LDA run on gallium-doped wurtzite Al0.75Sc0.25N (16.7% of cation sites), (0001) film at -1% biaxial strain, one quasi-random Al28Sc12Ga8N48 cell (remark: the same calculation in r2SCAN+rVV10 missed its lab check) finished: electromechanical coupling coefficient k_t² = 10.9 %
PBEsol run on wurtzite AlN alloyed with Zn and Si at 8.33% and 8.33% of the cation sites, respectively, (0001) film at -2% biaxial strain, one quasi-random Al40Zn4Si4N48 cell (remark: the same calculation in r2SCAN+rVV10 missed its lab check) finished: electromechanical coupling coefficient k_t² = 3.5 %
r2SCAN run on gadolinium-doped wurtzite GaN (33.3% of cation sites), (0001) film at 0% biaxial strain, one quasi-random Ga32Gd16N48 cell (remark: not checked against measurements) finished: electromechanical coupling coefficient k_t² = 7.2 %
r²SCAN+rVV10 run on wurtzite Al0.75Sc0.25N with Ga on 8.33% of the cation sites, (0001) film at -1% biaxial strain, one quasi-random Al32Sc12Ga4N48 cell (remark: this method missed its lab check) finished: electromechanical coupling coefficient k_t² = 10.5 %
r2SCAN run on wurtzite Al0.67Sc0.33N alloyed with Mg and Ti at 8.33% and 8.33% of the cation sites, respectively, stress-free, one quasi-random Al24Sc16Ti4Mg4N48 cell (remark: the same calculation in r2SCAN+rVV10 missed its lab check; functionals disagree widely) finished: electromechanical coupling coefficient k_t² = 31.1 %
r2SCAN run on wurtzite AlN alloyed with Zn and Zr at 4.17% and 4.17% of the cation sites, respectively, stress-free, one quasi-random Al44Zn2Zr2N48 cell (remark: the same calculation in r2SCAN+rVV10 missed its lab check) finished: electromechanical coupling coefficient k_t² = 7.5 %
HSE06 run on lanthanum-doped wurtzite AlN (16.7% of cation sites) with dopants filling consecutive basal planes in turn, stress-free, Al40La8N48 cell (remark: the same calculation in r2SCAN+rVV10 missed its lab check) finished: electromechanical coupling coefficient k_t² = 4.7 %
r2SCAN run on antimony-doped wurtzite GaN (33.3% of cation sites), stress-free, one quasi-random Ga32Sb16N48 cell (remark: not checked against measurements; functionals disagree widely) finished: electromechanical coupling coefficient k_t² = 2.5 %